Simulation summary

the gas-phase ion-pair formation e⁻ + HfMe(NMe2)2 → Hf(NMe2)2⁺ + CH3⁻ + e⁻ was studied in PBE0-D3(BJ)//ωB97X-D3(BJ) (remark: not checked against measurements), where its reaction threshold energy from thermochemistry at 0 K equals 8.74 eV.
Within r²SCAN-D4//ωB97X-D3(BJ), the gas-phase dissociative ionization e⁻ + MnO2F → MnOF⁺ + O + 2 e⁻ (remark: not checked against measurements; a ground state's spin is unsure) is found to have a reaction threshold energy from thermochemistry at 0 K of 14.63 eV.